* amorphous 1:4:1 indium-gallium-zinc oxide, O atom (bonded to 2 In and 2 Ga; 3.51 Å from the defect) at interstitial H (charge -1; as a hydroxyl; nearest metals Ga at 2.3 Å, Ga at 2.5 Å, Ga at 2.5 Å, Ga at 2.6 Å and Ga at 2.7 Å): DFT-r2SCAN (remark: such values missed their lab check; a learned potential made the glass; it may ionize in a larger cell; metals trap two of the electrons, and in HSE06 such forms are almost never as stable as charge +1) ¹⁷O quadrupole coupling constant (C_Q) -1.46 MHz, η_Q 0.14
* amorphous 4:2:3 indium-gallium-zinc oxide, O atom (bonded to 1 In, 1 Ga and 2 Zn; 3.41 Å from the defect) at interstitial H (charge +1; as a hydroxyl; nearest metals In at 2.6 Å, In at 2.7 Å, In at 2.8 Å, In at 2.9 Å and Ga at 3.1 Å): HSE06 on r2SCAN geometries (remark: such values missed their lab check; a learned potential made the glass) ¹⁷O quadrupole coupling constant (C_Q) -1.93 MHz
* amorphous 1:3:6 indium-gallium-zinc oxide, O atom (bonded to 1 Ga and 2 Zn; 3.60 Å from the defect) at an O vacancy (charge 0; the missing O was bonded to 1 Ga and 3 Zn; nearest metals Zn at 1.7 Å, Zn at 1.7 Å, Zn at 1.9 Å, Ga at 2.1 Å and Ga at 3.3 Å): LAK on r2SCAN geometries (remark: such values missed their lab check; a learned potential made the glass) ¹⁷O quadrupole coupling constant (C_Q) 4.39 MHz
* amorphous-phase Ga2O3, O atom (neighbours Ga at 1.87 Å (which has 4 O), Ga at 1.91 Å (3 O), Ga at 1.95 Å (5 O); 3.55 Å from the defect) at an O vacancy (charge 0; the missing O was bonded to 4 Ga; nearest metals Ga at 2.0 Å, Ga at 2.1 Å, Ga at 2.3 Å, Ga at 2.3 Å and Ga at 3.1 Å): HSE06 on r2SCAN geometries (remark: such values missed their lab check; a learned potential made the glass) ¹⁷O quadrupole coupling constant (C_Q) 5.67 MHz, η_Q 0.53